Computed values

Compound; Space group; Case; Functional; Result
Ba3AgRu2O9; P63/mmc; (10-11) surface; r2SCAN; γ_surf 0.7 J/m^2
Ti7Ba31KPN32; P1, No. 1; -; r²SCANh; computed band gap 1.9 eV
Cu2HfSi2; I4/mmm, No. 139; temperature: 1600; PET-MAD; thermal expansion anisotropy (α_max − α_min along the cell axes) from 300 K to 1600 K in MD with a universal potential 4.0 10⁻⁶/K
Zn3CdI6; P2_1/m, No. 11; -; r²SCAN+rVV10; ΔH_f -0.6 eV per atom
Na15AgC8N16; Cm, No. 8; -; r2SCAN; magnetization M 0.0 μB/atom
Zr16Mg7Sc8Ba2C19; R-3m, No. 166; -; r2SCAN; bulk modulus B_0 80 GPa
Cu5AgGe5BO18; P1, No. 1; -; r²SCAN+U; "mass density 3.68 g/cc; formation energy with respect to competing phases 82 meV atom⁻¹"
CuLiSb; F-43m, No. 216; -; r2SCAN; "mass density 5.88 g/cc; atomisation energy per atom 3.02 eV per atom; density of states at the Fermi level 0.371 per eV per atom"